DFT results

| formula | space group | system | method | E_vac − EF [eV] |
|---|---|---|---|---|
| YZr3N4 | R-3m | (01-18) surface | r2SCAN | 1.91 |
| (110)-oriented FeB-type hafnium monosilicide surface | - | - | r2SCAN | 3.75 |
| (110)-oriented NiRuP surface | F-43m | spin polarization neglected | r2SCAN | 4.75 |
| (10-10)-oriented YZrOs4 surface | P63mc | - | r2SCAN | 3.51 |